Simulation summary

| crystal | space group | method | result |
|---|---|---|---|
| Ca3 Ni4 P4 | No. 71 | r²SCAN | elastic constant C$_{44}$ 62.4 GPa; elastic constant C$_{55}$ 65.8 GPa; elastic constant C$_{66}$ 52.2 GPa |
| Ga4 In3 Sn2 | No. 2 | r²SCAN | elastic constant C$_{11}$ 58.8 GPa; elastic constant C$_{12}$ 40.7 GPa; elastic constant C$_{13}$ 51.7 GPa; elastic constant C$_{22}$ 60.1 GPa; elastic constant C$_{23}$ 32.2 GPa; elastic constant C$_{33}$ 56.7 GPa |
| Cr3 Nb2 Ru1 | No. 194 | r²SCAN | elastic constant C$_{11}$ 232 GPa; elastic constant C$_{12}$ 108 GPa; elastic constant C$_{13}$ 118 GPa; elastic constant C$_{33}$ 317 GPa; elastic constant C$_{44}$ 80.6 GPa |
| Cu4 Ni4 Sr3 | No. 217 | r²SCAN | elastic constant C$_{11}$ 127 GPa; elastic constant C$_{12}$ 49.4 GPa; elastic constant C$_{44}$ 32.4 GPa |